First-principles data

Formula  Case  Functional  Remark  Result
InGaZnO$_{4}$ (amorphous)  O atom (neighbours Zn at 1.90 Å (which has 3 O), Zn at 1.96 Å (4 O), In at 2.15 Å (6 O), In at 2.35 Å (6 O)), defect-free, quenched sample 8, 1 eV broadening, energy scale calibrated to ZnO's measured peak  r²SCAN with a full core hole  such values missed their lab check; a learned potential made the glass  O K-edge absorption onset at a cross section of 0.25 Mb 531.99 eV; O K-edge XAS intensity-weighted average energy (IWAE, 528–548 eV) 538.46 eV; energy position of peak 1 of 4 in the O K-edge X-ray absorption near-edge structure 533.5 eV; absorption peak position E$_{peak}$ at the O K edge (peak 2 of 4) 537.1 eV; O K-edge XAS peak energy E$_{peak}$ (3rd of 4) 541.4 eV; O K-edge XANES peak energy (peak 4 of 4) 546.0 eV
amorphous In-Zn mixed oxide with a molar In-to-Zn ratio of 1:1  random O atom, defect-free  r²SCAN with half a core hole  such values missed their lab check; a learned potential made the glass  mean of 32 site-resolved O K-edge NEXAFS onsets (threshold of 0.25 Mb, spectra broadened by 1 eV and calibrated to the experimental peak of ZnO) 531.43 eV; O K-edge XANES onset energy (minimum across 32 sites, 0.25 Mb cross-section criterion, 1 eV broadening, energy scale aligned with the measured ZnO peak) 530.56 eV; photon energy at which the O K-edge absorption cross-section rises to 0.25 Mb (highest of 32 sites, 1 eV broadening, calibrated on the experimental ZnO peak) 532.22 eV; 1σ spread in the O K-edge onset energy across 32 sites 0.42 eV; O K-edge absorption onset averaged over the 10 sites bonded to 2 In and 2 Zn (0.25 Mb threshold, 1 eV broadening, calibrated to the measured ZnO peak) 531.69 eV; O K-edge absorption onset averaged over the 9 sites bonded to 3 In and 1 Zn (0.25 Mb threshold, 1 eV broadening, calibrated to the measured ZnO peak) 531.36 eV
Ga$_{2}$O$_{3}$ (amorphous)  O atom (neighbours Ga at 1.85 Å (which has 4 O), Ga at 1.85 Å (5 O), Ga at 2.08 Å (6 O)), defect-free, quenched sample 1, 1 eV broadening, energy scale calibrated to ZnO's measured peak  LAK with a full core hole on r²SCAN geometries  such values missed their lab check; a learned potential made the glass  O K-edge absorption onset at a cross section of 0.25 Mb 532.50 eV; O K-edge XAS intensity-weighted average energy (IWAE, 528–548 eV) 538.69 eV; energy position of peak 1 of 3 in the O K-edge X-ray absorption near-edge structure 534.9 eV; absorption peak position E$_{peak}$ at the O K edge (peak 2 of 3) 540.7 eV; O K-edge XAS peak energy E$_{peak}$ (3rd of 3) 544.8 eV
amorphous InGaZnO_x (In/Ga/Zn molar ratio 1/1/2)  O atom (neighbours Ga at 1.86 Å (which has 4 O), Zn at 1.99 Å (4 O), In at 2.17 Å (4 O), Zn at 2.21 Å (5 O); 3.74 Å from the defect) at an O vacancy (charge 0; the missing O was bonded to 2 In and 2 Zn; nearest metals Zn at 1.7 Å, In at 1.8 Å, In at 2.5 Å, Zn at 2.6 Å and Zn at 3.5 Å), 1 eV broadening, energy scale calibrated to ZnO's measured peak  r²SCAN with a full core hole  such values missed their lab check; a learned potential made the glass  O K-edge absorption onset at a cross section of 0.25 Mb 532.26 eV; O K-edge XAS intensity-weighted average energy (IWAE, 528–548 eV) 538.50 eV; X-ray energy at which the O K-edge absorption has its only peak 536.5 eV